Calculated properties

trigonal SnGeS4 (space group P3m1, trigonal), Ga_{Sn} center, 1 out of 4 by r2SCAN+rVV10 -> calculated largest E_g near the Fermi energy 0.299 eV, calculated electronic gap between occupied and empty levels 0.000 eV
rhombohedral Ge3Si3N8 (space group R3, rhombohedral) by mBJ -> calculated largest E_g near the Fermi energy 3.851 eV, calculated electronic gap between occupied and empty levels 3.851 eV
cubic K3Sb (space group Fm-3m), neutral K vacancy (next to 8 K), 32-atom cell by HSE06 -> calculated largest E_g near the Fermi energy 1.260 eV, calculated electronic gap between occupied and empty levels 0.204 eV, net μ_spin per cell 1 μB, maximum local spin moment 0.069 μB [measured: K3Sb (cubic, Fm-3m): band gap 1.4 eV (p-type)]
trigonal SnZrSSe3 (space group P3m1, trigonal), Cl_{S} center, 1 out of 4 by rev-vdW-DF2 -> calculated largest E_g near the Fermi energy 0.233 eV, calculated electronic gap between occupied and empty levels 0.000 eV
rhombohedral Zn3TeO6 (space group R3, rhombohedral), Fe_{Zn} center (site 1 of 3), 8.33% Fe doping by HSE06 (remark: doubtful) -> calculated largest E_g near the Fermi energy 1.646 eV
monoclinic Nb3Ga3N8 (space group Pm, monoclinic), Ge_{Ga} center (site 2 of 3), 1 out of 6 by PW91 -> calculated largest E_g near the Fermi energy 1.643 eV, calculated electronic gap between occupied and empty levels 0.000 eV
tetragonal In4Sc4Y8SN15 (space group I4mm, tetragonal) by LDA -> calculated largest E_g near the Fermi energy 0.356 eV, calculated electronic gap between occupied and empty levels 0.000 eV
MoWTe4, two-dimensional crystal by HSE06 -> calculated largest E_g near the Fermi energy 1.651 eV, calculated electronic gap between occupied and empty levels 1.651 eV
MgCdZnTe3 (space group P63mc), Se substituting for Te (next to 1 Cd and 3 Mg), 1 in 18 by vdW-DF-C09 -> calculated largest E_g near the Fermi energy 1.139 eV, calculated electronic gap between occupied and empty levels 1.139 eV
monoclinic Ga2InP2As (space group Cm, monoclinic), V_{In}⁰ center, 36-atom simulation cell by PBEsol -> calculated largest E_g near the Fermi energy 0.805 eV, calculated electronic gap between occupied and empty levels 0.000 eV
Hf3S4Se2, S_{Se}⁰ center (site 1 of 2) in a sheet, 27-atom simulation cell by HSE06 -> calculated largest E_g near the Fermi energy 1.834 eV, calculated electronic gap between occupied and empty levels 1.834 eV
rhombohedral AlInCdO4 (space group R3m, rhombohedral), V_{In}⁰ center, 28-atom simulation cell by PBEsol0 -> calculated largest E_g near the Fermi energy 1.195 eV, calculated electronic gap between occupied and empty levels 0.966 eV, net μ_spin per cell 3 μB, maximum local spin moment 0.555 μB